Simulation summary

Within PBEsol on HSE06 geometries, Ca on Al's site next to Zr on Al's site in alpha-Al2O3 (space group R-3c) (charge +2, spin 1, about C1 symmetry, nucleus: O with 4 Al at 1.87 to 2.19 Å and 1 O at 2.14 Å, with the most spin, mean of 2 alike) is found to have an isotropic ¹⁷O hyperfine coupling a of -17.0 MHz, an axial ¹⁷O hyperfine coupling b (A∥ = a + 2b) of -31.9 MHz, a quadrupole coupling eQVzz/h of ¹⁷O of -6.14 MHz and a net spin on the atom (in its Voronoi cell) of 0.397 electrons.

The C-Nb pair (C_O–Nb_Hf) in monoclinic hafnium dioxide (space group P21/c, No. 14) (charge +2, spin 1/2, on the O site with 3 Hf at a mean 2.08 Å, about C1 symmetry, nucleus: O with 3 Hf at 2.05 to 2.11 Å, 2.8 Å from the atom with the most spin) was studied in PBEsol on HSE06 geometries, where its isotropic ¹⁷O hyperfine coupling a equals -6.52 MHz, its axial ¹⁷O hyperfine coupling b (A∥ = a + 2b) equals -3.27 MHz, its quadrupole coupling eQVzz/h of ¹⁷O equals -0.60 MHz and its net spin on the atom (in its Voronoi cell) equals 0.022 electrons.